First-principles data

near-interface trivalent silicon (two N back bonds, one O back bond), Si2N2O on Si(001), 3.4 Å into the amorphous Si2N2O from interface 2, total charge 0, reaction: Si• + HF → Si-F + H; DFT-r2SCAN (remark: one path at one site in one model; an end point may not be fully relaxed; not checked against measurements); reaction energy from separated reactants to separated products -0.01 eV
C dangling bond (backed by three Si, a C adatom over a second-layer C) near the interface of SiO2 on the polar faces of 4H-SiC (model 2), 0.5 Å into the amorphous SiO2 from interface 1, the Si face, (0001), of 4H-SiC against SiO2, total charge 0, reaction: C• + H2 → C-H + H; LC-ωPBE (remark: one path at one site in one model; the same calculation in HSE06 missed its lab check); reaction energy from separated reactants to separated products -0.21 eV
gallium dangling bond back-bonded to three arsenic atoms near the interface of HfO2 with the (110) surface of GaAs, 1.0 Å into the GaAs from interface 2, the lower (110) face of GaAs against HfO2, total charge 0, reaction: Ga• + H2 → Ga-H + H; HISS (remark: one path at one site in one model; not checked against measurements); reaction energy from separated reactants to separated products 1.37 eV
As DB (AsGaIn back-bonded) near Al2O3/In0.5Ga0.5As(001) with As termination, 1.4 Å into the In0.5Ga0.5As from interface 2, the lower As-terminated (001) face of In0.5Ga0.5As against Al2O3, total charge 0, reaction: As-H + HF → As-F + H2; DFT-HSE06 (remark: one path at one site in one model; an end point may not be fully relaxed; not checked against measurements); reaction energy from separated reactants to separated products 0.46 eV
threefold-coordinated Si atom (two Si neighbors, one Ge neighbor, one dangling bond) near the interface of nitrided SiO2 on Si0.75Ge0.25(110) strained to the in-plane lattice constant of Si, 0.9 Å into the Si0.75Ge0.25 from interface 2, total charge 0, reaction: Si• + H2 → Si-H + H; DFT-HSE06 (remark: one path at one site in one model; this method missed its lab check); reaction energy from separated reactants to separated products 1.10 eV
gallium dangling bond back-bonded to three nitrogen atoms near the interface of Al2O3 with the (0001) surface of Al0.25Ga0.75N, 0.9 Å into the Al0.25Ga0.75N from interface 1, the Ga face, (0001), of Al0.25Ga0.75N against Al2O3, total charge 0, reaction: Ga• + HF → Ga-F + H; DFT-r2SCAN (remark: one path at one site in one model; not checked against measurements); reaction energy from separated reactants to separated products 0.35 eV
a Si dangling bond (backed by two Si and one O) near the interface of HfSiO4 on Si(001), 0.7 Å into the Si from interface 1, the upper (001) face of Si against HfSiO4, total charge 0, reaction: Si• + HCl → Si-Cl + H; r2SCAN+rVV10 (remark: one path at one site in one model; not checked against measurements); reaction energy from separated reactants to separated products 0.36 eV